Computed values

| crystal | case | functional | result |
|---|---|---|---|
| pre-reactive complex of the abstraction HfF4 + CH3 → HfF3 + CH3F in the gas phase | spin doublet | ωB97X-D3(BJ) | entropy at 298 K and 1 bar relative to the separated reactants -109.1 J/(mol K); Hf-C distance (additional bond between the two reactants) 2.84 Å; Hf-C Mayer bond order (additional bond between the two reactants) 0.25; total Hirshfeld charge on the first reactant's atoms -0.16 e; net spin population on the first reactant's atoms 0.14 |
| intermediate of the gas-phase reaction Si(CH3)2(N(CH3)2)2 + Si(NH2)4 → Si(CH3)2(NH2)(N(CH3)2) + Si(NH2)3(N(CH3)2) | singlet, with both the old and the new bonds; second reactant: a molecular model of an amino group; surface modeled: silicon nitride | ωB97X-D3(BJ) | entropy at 298 K and 1 bar relative to the separated reactants -225.8 J/(mol K); total Hirshfeld charge on the first reactant's atoms 0.07 e |
| intermediate in the gas-phase ligand-exchange reaction ZrCl4 + BH3 → ZrHCl3 + BH2Cl | singlet state, old and new bonds both present | ωB97X-D3(BJ) | entropy at 298 K and 1 bar relative to the separated reactants -137.2 J/(mol K); Zr-B distance (additional bond between the two reactants) 2.41 Å; Zr-B Mayer bond order (additional bond between the two reactants) 0.36; Zr-H distance (additional bond between the two reactants) 2.17 Å; Zr-H Mayer bond order (additional bond between the two reactants) 0.22; total Hirshfeld charge on the first reactant's atoms 0.10 e |
| an intermediate of the gas-phase reaction CoCp(CO)2 + Si(CH3)(OSiH3)3 → Co(CH3)(CO)2 + Si(OSiH3)3(cyclo[CHCHCHCHCH]) | singlet, whose only reacting bonds are the old Co-C and the new Co-C; second reactant: a molecular model of a methyl; surface modeled: a low-k organosilicate | ωB97X-D3(BJ) | entropy at 298 K and 1 bar relative to the separated reactants -201.2 J/(mol K); Co-Si distance (additional bond between the two reactants) 2.16 Å; Co-Si Mayer bond order (additional bond between the two reactants) 0.82; total Hirshfeld charge on the first reactant's atoms 0.15 e |
| the reactant complex of the gas-phase ligand exchange Ir(MeCp)(chd) + Al(CH3)3 → Ir(CH3)(chd) + Al(MeCp)(CH3)2 | singlet; chd: 1,3-cyclohexadiene | ωB97X-D3(BJ) | entropy at 298 K and 1 bar relative to the separated reactants -193.3 J/(mol K); Ir-Al distance (additional bond between the two reactants) 2.98 Å; Ir-Al Mayer bond order (additional bond between the two reactants) 0.16; total Hirshfeld charge on the first reactant's atoms 0.31 e |
| complex of Al(C2H5)Cl2 with Al(C2H5)2Cl formed when AlCl3 and Al(C2H5)3 exchange ligands in the gas phase | in the singlet electronic state | ωB97X-D3(BJ) | entropy at 298 K and 1 bar relative to the separated reactants -174.7 J/(mol K); Cl-Al distance (additional bond between the two reactants) 2.32 Å; Cl-Al Mayer bond order (additional bond between the two reactants) 0.59; total Hirshfeld charge on the first reactant's atoms 0.05 e |
| pre-reaction complex for MoO2Br2 + Si(OOH)(OSiH3)3 → MoO(OOSi(OSiH3)3)(OH)Br2 in the gas phase | singlet; second reactant: a molecular model of a hydroperoxide; surface modeled: silica | ωB97X-D3(BJ) | entropy at 298 K and 1 bar relative to the separated reactants -200.4 J/(mol K); Mo-O distance (additional bond between the two reactants) 2.55 Å; Mo-O Mayer bond order (additional bond between the two reactants) 0.14; total Hirshfeld charge on the first reactant's atoms 0.03 e |
| CH3C(O)OH···Si(O)(OSiH3)3 reactant complex on the gas-phase pathway to CH2C(O)OH + Si(OH)(OSiH3)3 | doublet; second reactant: a molecular model of a non-bridging oxygen, which is an Si-O radical; surface modeled: silica | ωB97X-D3(BJ) | entropy at 298 K and 1 bar relative to the separated reactants -203.6 J/(mol K); O-O distance (additional bond between the two reactants) 2.39 Å; O-O Mayer bond order (additional bond between the two reactants) 0.12; total Hirshfeld charge on the first reactant's atoms 0.15 e; net spin population on the first reactant's atoms 0.12 |
| entrance-channel complex of the gas-phase NiCl2 + CH3OH → Ni(CH3O)Cl + HCl protolysis | triplet state | ωB97X-D3(BJ) | entropy at 298 K and 1 bar relative to the separated reactants -124.9 J/(mol K); total Hirshfeld charge on the first reactant's atoms -0.23 e; net spin population on the first reactant's atoms 1.94 |
| product complex of the gas-phase protolysis Ru(EtCp)(dmpd) + CH3OH → Ru(CH3O)(EtCp) + Hdmpd | singlet; Hdmpd: 2,4-dimethyl-1,3-pentadiene, dmpd: 2,4-dimethylpentadienyl | ωB97X-D3(BJ) | entropy at 298 K and 1 bar relative to the separated reactants -179.0 J/(mol K); total Hirshfeld charge on the first reactant's atoms 0.30 e |
| the reactant complex of the gas-phase oxidative addition CoCp(CO) + H2O → CoHCp(OH)(CO) | triplet | ωB97X-D3(BJ) | entropy at 298 K and 1 bar relative to the separated reactants -116.5 J/(mol K); total Hirshfeld charge on the first reactant's atoms -0.17 e; net spin population on the first reactant's atoms 1.95 |
| pre-reaction complex of the gas-phase ligand exchange CuCl + AlH(CH3)2 → CuH + Al(CH3)2Cl | in the singlet electronic state | ωB97X-D3(BJ) | entropy at 298 K and 1 bar relative to the separated reactants -153.6 J/(mol K); Cu-Al distance (additional bond between the two reactants) 2.38 Å; Cu-Al Mayer bond order (additional bond between the two reactants) 0.27; Cu-C distance (additional bond between the two reactants) 2.00 Å; Cu-C Mayer bond order (additional bond between the two reactants) 0.68; total Hirshfeld charge on the first reactant's atoms 0.18 e |